[r2SCAN] lithium yttrium platinum germanide LiYPtGe2 (I-4m2): mean atomic volume = 18 Å³/atom
[r2SCAN] MoPd4Au (Pmmm): average QTAIM charge of Mo = 0.92 e, average QTAIM charge of Pd = -0.19 e, average QTAIM charge of Au = -0.16 e
[r²SCAN+rVV10] Sr2In3Bi2 intermetallic (C2/m): absorptive part of the interband relative permittivity at 3 eV = 16, absorptive part of the interband relative permittivity at 5 eV = 4.6
[r²SCAN+rVV10] Ba2Mg2As3 (C2/m): me* along b = 0.33 mₑ, electron effective mass at 11° from [101] = 0.56 mₑ, electron effective mass at 10° from [10−1] = 4.8 mₑ